{"compound": "Pb2SiGe3", "space_group": "P3m1", "method": "DFT-r2SCAN", "average DOS within approximately ±0.2 eV of the Fermi level [states/eV per atom]": 0.122}
{"compound": "Ta3AlC2 MAX phase", "system": "+3.6% biaxial strain parallel to (0001)", "method": "MACE-MPA-0 (machine-learned potential)", "E_strain [meV per atom]": 45.31, "average in-plane normal stress (+ tensile, − compressive) [GPa]": 14.51}
{"compound": "Hg2SSe", "space_group": "P3m1", "method": "PBE+D3", "enthalpy of formation [eV per atom]": -0.19}
{"compound": "PtNiGeSi", "space_group": "P4mm", "system": "+4.5% biaxial strain in the (010) plane", "method": "DFT-PBE", "average DOS within approximately ±0.2 eV of the Fermi level [states/eV per atom]": 0.317, "E_strain [meV per atom]": 22.04, "average in-plane normal stress (+ tensile, − compressive) [GPa]": 5.596}
{"compound": "Ba2ScTaO6", "space_group": "P4/mmm", "method": "DFT (LDA)", "remark": "doubtful: it includes the strain energy of another functional's geometry", "enthalpy of formation [eV per atom]": -3.53}
{"compound": "LaBi2", "space_group": "Cmce", "method": "DFT-PBEsol", "remark": "doubtful", "average DOS within approximately ±0.4 eV of the Fermi level [states/eV per atom]": 0.452}
{"compound": "BiFeO3", "space_group": "Pm-3m", "method": "DFT-PBEsol", "average DOS within approximately ±0.2 eV of the Fermi level [states/eV per atom]": 0.515, "spin polarization ratio near the Fermi energy [%]": -60.35, "maximum site-projected spin moment [Bohr magnetons]": 2.478, "measured": "BiFeO3 (R3c): ordered moment = 3.8 μB (for Fe, approximate)"}
{"compound": "TiTa4VC4", "space_group": "C2/m", "system": "+2% biaxial strain parallel to (001)", "method": "DFT-PBEsol", "average DOS within approximately ±0.2 eV of the Fermi level [states/eV per atom]": 0.282, "E_strain [meV per atom]": 15.99, "average in-plane normal stress (+ tensile, − compressive) [GPa]": 10.49}
{"compound": "Ge3Si", "space_group": "R3m", "method": "DFT-PBE", "atomic volume [Å³/atom]": 22.9}
{"compound": "cesium magnesium fluoride", "space_group": "Pm-3m", "system": "uniaxial strain ε = +1.5% along [111]", "method": "WC", "conduction-band effective mass [m_e]": 0.43}
{"compound": "CdSnS2", "space_group": "P4mm", "system": "external pressure of 2 GPa", "method": "RPBE", "remark": "doubtful", "average DOS within approximately ±0.2 eV of the Fermi level [states/eV per atom]": 0.186}
{"compound": "MoSi2-type Zr2Pd", "method": "optB88-vdW", "average DOS within approximately ±0.2 eV of the Fermi level [states/eV per atom]": 0.724, "mean Fermi speed [10⁵ m/s]": 4.032, "modulus of rigidity (Hill average) [GPa]": 47.45, "Young's modulus (Voigt–Reuss–Hill average) [GPa]": 126.7, "c11 [GPa]": 195.7, "c12 [GPa]": 93.68}
{"compound": "Ga3As2Sb", "space_group": "P3m1", "method": "DFT (LDA)", "atomic volume [Å³/atom]": 24.1}
{"compound": "AgGaOTe", "space_group": "R3m", "system": "external pressure of 8 GPa", "method": "DFT (LDA)", "lattice parameter a [Å]": 3.046, "cell length c [Å]": 23.73, "ρ_calc [g/cm3]": 8.396, "average nearest-neighbor distance [Å]": 2.416, "volume change [%]": -10.84}
{"compound": "Ga4TeSe2S", "space_group": "P3m1", "method": "GW (G0W0@PBE)", "calculated E_g [eV]": 1.32}
{"compound": "tantalum pentoxide", "space_group": "I4/mmm", "system": "external pressure of 2 GPa", "method": "WC", "calculated E_g [eV]": 1.65, "measured": "Ta2O5 (phase not stated) at ambient pressure: band gap = 4.0 eV (approximate)"}